DFT results

[mBEEF] NiAs-type TiS (11-20), d_slab = 11.2 Å: work function = 3.86 eV
[PBEsol] Pt2Ge (Pnma): formation energy per atom = -0.36 eV per atom
[WC] Sc3Se2S (Immm): electronic density of states near the Fermi level (within about 0.2 eV) = 0.544 states/eV per atom
[HSE06] Ni3Ge2 (P2/c): electronic density of states near the Fermi level (within about 0.4 eV) = 0.335 states/eV per atom
[PBEsol] Ba5Ag2Sn (Fmmm), neutral Ba vacancy (site 1 of 3), 32-atom cell: average outward breathing displacement of the defect's nearest neighbours = -0.082 Å, maximum host-atom displacement Δr_max = 0.311 Å
[PBEsol] Sc2In2GaN5 (C2/m): incompressibility = 197 GPa
[PBEsol] PdNi4 (100) (C2/m), d_slab = 3.6 Å: electronic density of states near the Fermi level (within about 0.2 eV) = 2.020 states/eV per atom, spin polarization near E_F = -76.92 %, largest local magnetic moment (spin contribution) = 0.808 Bohr magnetons
[MACE-MPA-0 (machine-learned potential)] La3Pd8Cu (Cm), neutral point defect V(Pd) (site 1 of 4), vs. pure elements, 36 atoms/cell: formation energy E_f = 1.29 eV
[PBEsol] La2Yb2Se5S (Cm): harmonic mean of the directional hole effective masses = 0.465 mₑ, G_H = 30.56 GPa, E_Hill = 80.09 GPa, highest Γ-point phonon frequency of the simulation cell = 249.9 cm^-1, enthalpy of mixing ΔH_mix from the Cmcm end members LaYbS3 and LaYbSe3 = 13.66 meV atom⁻¹, Poisson's ratio (Hill) = 0.310
[PET-OMat-S (machine-learned potential)] Ni4Cu4Zn (001) (I4/mmm), d_slab = 3.6 Å: surface energy = 1.87 J m⁻²
[GW (G0W0@PBE)] TlCl (001) (Fm-3m), d_slab = 12.7 Å: calculated E_g^dir = 4.944 eV [experimental value: bulk TlCl (CsCl structure, Pm-3m): smallest direct gap = 3.41 eV (4.2 K, X6+ to X6-)]
[optPBE-vdW] A15 Ta3Au, point defect Pd(Ta), 1 out of 24: electronic density of states near the Fermi level (within about 0.4 eV) = 1.008 states/eV per atom
[r2SCAN+D3(BJ)-ATM] AuBiO2 (C2/m), neutral point defect Bi(Au) (site 2 of 2), 32-atom simulation cell: calculated maximum gap around the Fermi energy = 0.490 eV, calculated energy gap between occupied and unoccupied states = 0.048 eV
[HSE06] Ru2Co2CuAl5 (110) (P4/mmm), d_slab = 8.4 Å: work function = 4.83 eV
[r2SCAN-L] HfFeGe (001) (P4/nmm), d_slab = 12.4 Å: electronic density of states near the Fermi level (within about 0.2 eV) = 0.464 states/eV per atom
[HSE06] Hf4Cu4Sn2Si2AsP3 (Fmm2): calculated band-gap energy = 0.00 eV
[PBEsol] Z phase (TaCrN), (100) facet, d_slab = 7.5 Å: surface energy = 3.63 J m⁻²
[HSE06] MgHg2S3 (Cmc2_1), point defect P(S) (next to 3 Hg and 1 Mg), 1 out of 18 (remark: doubtful: a missing or small moment may come from starting with too little spin, or none): calculated maximum gap around the Fermi energy = 1.428 eV, calculated energy gap between occupied and unoccupied states = 0.000 eV
[r2SCAN+rVV10] Sc2Ga3AlN6 (Cmmm), (010) surface, 6.4 Å film (remark: doubtful: it includes the strain energy of another functional's geometry): surface energy = 1.19 J m⁻²
[r2SCAN+rVV10] La5Cu2Bi (I4/mcm): electronic density of states near the Fermi level (within about 0.4 eV) = 1.103 states/eV per atom
[GAM] ZrAgCu (P-6m2), neutral Zr-on-Ag antisite, 36-atom cell, from the pure elements (remark: doubtful: it includes the strain energy of another functional's geometry): formation energy E_f = 1.27 eV
[HSE06] YZr2Ga (110) (Cmcm), d_slab = 4.2 Å (remark: doubtful: it includes the strain energy of another functional's geometry): surface energy = 1.58 J m⁻²
[PET-OMat-S (machine-learned potential)] NbCrB8 (C2/m): atomic volume = 8.4 Å3/atom
[LDA] Y2Pd5Si2 (P4/mmm): formation energy per atom = -1.01 eV per atom